Computed values

Sr2Cu3O5 (strontium copper oxide) in Cmmm, No. 65, (100) facet, film thickness 3.9 Å | hybrid DFT (HSE06) | computed band gap 0.0 eV
BaPtIn3 in P4/nmm, (100) surface, 4.8 Å film | DFT (PBEsol) | surface energy 0.7 J/m2
L12 PtNi3, (111) facet, film thickness 4.2 Å | hybrid DFT (HSE06) | density of states within about 0.2 eV of the Fermi level 0.385 states/eV per atom | spin polarisation near the Fermi level -32.78 % | largest spin moment on one atom 1.279 μB
Ca2RhNi3Sb4 (calcium rhodium nickel antimonide) in P-4m2, No. 115, point defect V(Sb)^0 (site 3 of 3), vs. pure elements, 30 atoms/cell | DFT-LDA (remark: doubtful: it includes the strain energy of another functional's geometry) | formation energy 3.6 eV
Y-Ir-Zn compound Y5IrZn4 in P4/mmm, No. 123, (110) facet, film thickness 9.9 Å | HSE12 (remark: doubtful: it includes the strain energy of another functional's geometry) | surface energy 1.2 J/m2
BeO in F-43m, (110) surface, 8.1 Å film | DFT (PBEsol) | surface energy 1.6 J/m2
Ca2LaBiO6 (calcium lanthanum bismuth oxide) in R-3, No. 148, point defect S(O), x_S = 16.7% | MS1 (remark: doubtful) | computed widest gap near the Fermi level 2.454 eV
BaSrAu2AsP in C2221 | DFT (PBEsol) (remark: doubtful: it relaxed to a cell whose proportions differ from the given one's by over 8%) | density of states within about 0.4 eV of the Fermi level 0.272 states/eV per atom | energy of mixing from BaSrAu2P2 and BaSrAu2As2 in the I-4m2 structure 2.049 meV/atom